Crystal; Symmetry; System; Functional; Remark; Result; lab value
Y3GeTeSe; C2; -; mBEEF; -; "density of states within about 0.4 eV of the Fermi level 0.316 states/eV per atom; energy of mixing from Y3GeTe2 and Y3GeSe2 in the Immm structure 17.33 meV/atom"; -
CeZrPd2Sb2; C2/m; +3% strain applied along the [11-20] axis; r2SCAN meta-GGA; -; net moment 0.0 μB per atom; -
WMnFeAl; F-43m; -; HSE06 hybrid DFT; -; "shear modulus (Hill average) 187.5 GPa; Young's modulus (Hill average) 458.1 GPa; elastic constant C11 510.2 GPa; elastic constant C12 156.4 GPa; elastic constant C44 194.9 GPa; Poisson's ratio (Hill average) 0.222"; -
rock-salt strontium monoxide; Fm-3m; -; DFT-LDA; -; "Poisson's ratio (Hill average) 0.244; longitudinal speed of sound in a polycrystal 6.018 km/s; transverse speed of sound in a polycrystal 3.502 km/s; elastic Debye temperature 455.4 K"; Poisson's ratio 0.212 (rock salt, single crystal, 300 K, Hill average from single-crystal constants, ultrasonic pulse), longitudinal speed of sound 5.771 km/s (rock salt, single crystal, 298 K, Hill average from single-crystal constants, ultrasonic pulse), transverse speed of sound 3.43 km/s (rock salt, single crystal, 300 K, Hill average from single-crystal constants, ultrasonic pulse), Debye temperature 438.5 K (rock salt, 296 K, from elastic constants, Hill average of single-crystal elastic constants, ultrasonic pulse)
LaAlTa2O8; Imm2; -; HSE06 hybrid DFT; without LO-TO splitting; top optical phonon 870 cm⁻¹; -
Cs2AgTlCl2F4; I4/mmm; -; DFT-LDA; doubtful: it includes the strain energy of another functional's geometry; energy of formation -1.9 eV per atom; -
TaNbPt2Pd8; C2/m; +1.5% uniaxial strain along [100]; CHGNet 0.3.0 (machine-learned potential); -; volume 16 Å³ per atom; -
Ga2Al2N3P; P3m1; at a pressure of 5 GPa; PET-OMat-S (machine-learned potential); without LO-TO splitting; top optical phonon 711 cm⁻¹; -